DFT results

We ran r2SCAN+rVV10 on restructured clean β-Si3N4(0001) after N-to-Cl exchange of 4.0 N nm⁻² at 3 Cl per N removed (A = 1.50 nm² per surface cell) (remark: a rebuilt layer, which a real surface needn't reach) and found that its broken back-bond count per simulation cell is 5. When the reaction Ru(C6H6)(chd) → C12H13Ru* + H* (by C-H scission; Ru(C6H6)(chd) = (benzene)(1,3-cyclohexadiene)ruthenium) on pristine Mo(110) (slab cell with a surface area of 1.12 nm²) is calculated with RPBE//r2SCAN+rVV10 (remark: not checked against measurements), the reaction energy before product desorption, relative to the separated reactants, with the surface annealed is -1.81 eV. We ran HSE on a native nitrogen interstitial in hexagonal GaN (charge +1, spin 1, about Cs symmetry, nucleus: Ga with 4 N at 1.96 Å, 2.91 Å from the atom with the most spin) (remark: the isotropic part lacks core polarization) and found that its principal value of A(⁶⁹Ga) closest to zero is -7.57 MHz, its ⁶⁹Ga principal hyperfine coupling constant (second largest in magnitude) is -9.48 MHz and its principal value of A(⁶⁹Ga) with the greatest magnitude is -9.60 MHz. When 2H-MoS2 (space group P63/mmc) with V replacing 2% of the Mo atoms (3.7×10²⁰ cm⁻³) (bulk layered crystal, periodic array of neutral dopants, at the undoped r2SCAN+rVV10 lattice, site symmetry -6m2) is calculated with r2SCAN+rVV10 (remark: not checked against measurements), the mean bond distance between the vanadium atom and its first neighbours is 2.351 angstrom, the V displacement from the substitutional site is 0.00 angstrom and the mean NN distance dNN of the replaced atom (undoped host) is 2.405 angstrom. We ran DD-PBE0 on vacant O site in amorphous Ga–Zn oxide (Ga:Zn = 1:2) (remark: a learned potential made the glass; not checked against measurements; in r2SCAN it would probably ionise first at most sites; a larger cell would probably lower r2SCAN's barrier at some sites) and found that its standard deviation across sites of the minimum activation energy for a single vacancy jump, in the 0 charge state is 0.63 eV. When interstitial F in amorphous Ga-Zn oxide (Ga:Zn = 1:5) (charge -1, as a fluoride ion, with F bonded to Zn at 1.95 Å, Zn at 2.08 Å) is calculated with r²SCAN (remark: a learned potential made the glass), the highest defect-mode frequency in the harmonic, fixed-host approximation is 409 cm⁻¹ and the QTAIM charge of that F atom is -0.80 e. When a freestanding polar orthorhombic (Pmn2_1) HfO2 (010) slab with 5 cation layers (clean slab, indexed to a 3.4 × 5.1 × 3.8 Å bulk cell) is calculated with r2SCAN+rVV10 (remark: not checked against measurements), the ⟨dM–O⟩ for μ_2-O at the higher-E_vac surface is 1.98 angstrom, the average net Bader charge of O with 2 cation neighbors at the face with the higher E_vac is -1.24 e, the ⟨dM–O⟩ for μ_4-O at the higher-E_vac surface is 2.21 angstrom and the average net Bader charge of O with 4 cation neighbors at the face with the higher E_vac is -1.35 e. We ran RPBE on r2SCAN geometries on a neutral vacant tantalum site in Ta4N3 (I4/mmm) (ordered compound, chemical-potential bounds set by the pure elements or by vacancy formation energy reaching zero, other compounds ignored) (remark: not checked against measurements) and found that its E_f (Ta-rich) is 0.09 eV and its E_f (N-rich) is 0.00 eV. We ran r²SCAN on an In atom (with a share of the trapped electrons; neighbours O at 2.11, 2.12 and 2.21 Å; nearest metal Zn at 2.64 Å; 1.87 Å from the defect) at an O vacancy (charge 0; the missing O was bonded to 2 In and 1 Zn; nearest metals Zn at 1.6 Å, In at 1.9 Å, In at 2.5 Å, Ga at 3.0 Å and Ga at 3.5 Å) in amorphous InGaZnO4 of low density (4.75 g/cm³) (remark: such values missed their lab check, which had only other elements; a learned potential made the glass) and found that its QCC C_Q for In-115 is -247 MHz and its asymmetry ηQ of the quadrupole coupling tensor is 0.26. When one HF molecule on free-standing pristine hexagonal bilayer SiO2 is calculated with RPBE-D3(0) on r2SCAN+rVV10 geometries (remark: r2SCAN+rVV10 missed its lab check on the few such cases measured), the physical adsorption energy (negative = energetically favorable) is -0.173 eV and the energy change from the free gas to the well inside the opening is -0.20 eV. We ran harmonic transition-state theory on optB88-vdW//rev-vdW-DF2 on the decomposition of surface-bound BH2I to surface-bound BHI and hydrogen adatom on Cu(111) (remark: the same calculation in rev-vdW-DF2 missed its lab check on barriers; only an estimate, as no saddle converged; a reactant or product has no intact minimum) and found that its log10(k_rev/s⁻¹) at 300 °C, per site at unit coverages is 7.4. We ran B2GP-PLYP-D3(BJ)//ωB97X-D3(BJ) on the gas-phase dissociative electron attachment e⁻ + TeMeCl → TeMe + Cl⁻ (remark: not checked against measurements) and found that its 0 K thermochemical threshold energy is -0.96 eV. We ran r2SCAN+rVV10 + transition-state theory with a kT/h prefactor on regular Si-Si bond near the Si4O5N2/Si(001) interface (1.0 Å into the Si from interface 1, total charge 0, reaction: Si-Si + H2 → Si-H + H-Si) (remark: one path at one site in one model; not checked against measurements) and found that its log10 kf (kf in s⁻¹, ZPE-corrected) at 125 °C is -14.0, its log10 kf (kf in s⁻¹, ZPE-corrected) at 400 °C is -2.8, its zero-point-corrected log10 of the reverse reaction rate in s⁻¹ at 125 °C is -6.8 and its zero-point-corrected log10 of the reverse reaction rate in s⁻¹ at 400 °C is 1.5. When a Zn atom (bonded to 4 O; 3.82 Å from the defect) at an O vacancy holding one H (charge -1; as H on metal; the missing O was bonded to 1 Ga and 3 Zn; nearest metals Zn at 1.4 Å, Zn at 1.4 Å, Zn at 1.6 Å, Zn at 3.4 Å and Zn at 3.4 Å) in a-InGaZnO (In:Ga:Zn = 1:3:6) is calculated with LAK on r2SCAN geometries (remark: such values missed their lab check; a learned potential made the glass; metals trap two of the electrons, and in HSE06 such forms are almost never as stable as charge +1), the C_Q(⁶⁷Zn) is -15.9 MHz. When an added Cl atom (bonded to 1 Si at 2.03 Å; 2.7 Å into the amorphous SiO2 from the interface) at a Si dangling bond (backed by three O) with added Cl (charge 0; 2.9 Å into the amorphous SiO2 from the interface) in a stack of SiO2 on (001)-oriented Si is calculated with r2SCAN ΔSCF on HSE06 geometries (remark: atoms' shifts narrowly missed their lab check; one small model of the interface), the Cl 2p3/2 core-level binding energy referenced to the Si VBM, calibrated against one measured line is 200.05 eV. We ran HSE on an O vacancy with added N near the interface of amorphous HfO2 on amorphous InGaZn4O7 (0.2 Å into the amorphous HfO2 from interface 1) (remark: one site in one model; not checked against measurements) and found that its binding energy with respect to atomic N (positive = exothermic binding), q = 0 → 0 is 5.45 eV.